When trigonal TiVN [P3m1, trigonal] is calculated with EV93, the density of states N(E) averaged over approximately EF ± 0.2 eV is 0.403 states/eV per atom and the Fermi velocity averaged over the Fermi surface is 2.285 10⁵ m/s. We ran HSE on a (001)-oriented orthorhombic Nb6Mn5Ru surface [Immm, orthorhombic] (6.5 Å film) and found that its density of states N(E) averaged over approximately EF ± 0.2 eV is 0.608 states/eV per atom, its DOS spin polarization near EF is -19.52 % and its largest on-site spin moment is 3.622 μB. When a (100)-oriented monoclinic Zr2CoGa surface [P21/m, monoclinic] (10.2 Å film) is calculated with r²SCAN, the density of states N(E) averaged over approximately EF ± 0.2 eV is 0.569 states/eV per atom. When a (11-20)-oriented trigonal Ni3Au2CuSn6 surface [P-31m, trigonal] (7.0 Å film) is calculated with GGA-PBEsol, the density of states N(E) averaged over approximately EF ± 0.2 eV is 0.561 states/eV per atom. We ran GGA-PBEsol on a (001)-oriented orthorhombic iron monoboride surface [Pnma, orthorhombic] (4.0 Å film) and found that its density of states N(E) averaged over approximately EF ± 0.2 eV is 0.412 states/eV per atom, its DOS spin polarization near EF is -34.05 % and its largest on-site spin moment is 2.312 μB. When tetragonal Ti4RuAg [P4/mmm, tetragonal] is calculated with mBEEF, the density of states N(E) averaged over approximately EF ± 0.2 eV is 0.530 states/eV per atom. We ran HISS on a (101) film of MgZr2Au3 (about 12 Å thick ({301} on the underlying tetragonal axes), with Ag for the outermost Au) and found that its density of states N(E) averaged over approximately EF ± 0.2 eV is 0.581 states/eV per atom. When a (110)-oriented cubic MgRuNiGa surface [F-43m, cubic] (6.3 Å film) is calculated with GGA-PBEsol, the density of states N(E) averaged over approximately EF ± 0.2 eV is 0.912 states/eV per atom. When a (110)-oriented tetragonal VFe4Pt5 surface [P4/mmm, tetragonal] (7.6 Å film) is calculated with GGA-PBEsol (remark: doubtful), the density of states N(E) averaged over approximately EF ± 0.2 eV is 1.068 states/eV per atom, the DOS spin polarization near EF is -35.72 % and the largest on-site spin moment is 3.135 μB. When a (10-10)-oriented trigonal MgYNi2Si2 surface [P-3m1, trigonal] (17.4 Å film) is calculated with LDA, the density of states N(E) averaged over approximately EF ± 0.2 eV is 0.590 states/eV per atom. We ran HSE on a (010)-oriented orthorhombic MnFe2Co8Ni surface [Cmm2, orthorhombic] (15.7 Å film) and found that its density of states N(E) averaged over approximately EF ± 0.2 eV is 0.290 states/eV per atom, its DOS spin polarization near EF is -27.82 % and its largest on-site spin moment is 3.786 μB. When a (100)-oriented tetragonal Pt5Cu4 surface [I4/mmm, tetragonal] (4.0 Å film) is calculated with r²SCAN, the density of states N(E) averaged over approximately EF ± 0.2 eV is 1.440 states/eV per atom. When a (111)-oriented cubic elemental sodium surface [Im-3m, cubic] (14.5 Å film) is calculated with r²SCAN+D3(BJ) (remark: doubtful), the density of states N(E) averaged over approximately EF ± 0.2 eV is 0.635 states/eV per atom. We ran HSE on the (100) surface of CaScTiPt2 [I-4m2] (8.7 Å film) and found that its density of states N(E) averaged over approximately EF ± 0.2 eV is 0.757 states/eV per atom. We ran GGA-PBEsol on a (110) thin film of Ta5Mo4Co (about 9 Å thick, with Ru for the outermost Co) and found that its density of states N(E) averaged over approximately EF ± 0.2 eV is 0.802 states/eV per atom, its DOS spin polarization near EF is -3.20 % and its largest on-site spin moment is 0.696 μB. When a (001)-oriented tetragonal Ir2Rh surface [I41/amd, tetragonal] (5.7 Å film) is calculated with HSE, the density of states N(E) averaged over approximately EF ± 0.2 eV is 1.039 states/eV per atom.